Calculated properties

a mean-field microkinetic model on RPBE//rev-vdW-DF2 (worse than guessing on published processes) gives thermal ALD of MoSi2 on Mo/Si-terminated tetragonal MoSi2(110) from MoF5, then SiCl4, then H2 (doses: 10 Pa for 2 s then 100 Pa for 10 s then 100 Pa for 10 s, with 5 s purges) (remark: this model missed its lab check; growth from the precursor alone may be false; etching; that may be false, as this functional puts deposition too far uphill; the amount may depend on the film's assumed reach; etching may be this functional's error) a net Mo GPC at 400 °C of -2.6 atoms/nm² and a net Si GPC at 400 °C of -5.2 atoms/nm².

a mean-field microkinetic model on rev-vdW-DF2 (worse than guessing on published processes) gives thermal ALD, MoCp2Cl2/NH3, Mo on Mo(110) (doses: 10 Pa for 2 s then 100 Pa for 10 s, with 5 s purges) (remark: this model missed its lab check; the precursor already loosens a ligand as it lands; the model has no sink for the precursor's carbon, so any that stays limits growth; no growth of Mo, with solid C favoured; that may be false, as this functional puts deposition too far uphill) a net Mo GPC at 100 °C of 0.00 atoms/nm², a net Mo GPC at 200 °C of 0.00 atoms/nm², a net Mo GPC at 300 °C of 0.00 atoms/nm² and a net Mo GPC at 400 °C of 0.00 atoms/nm².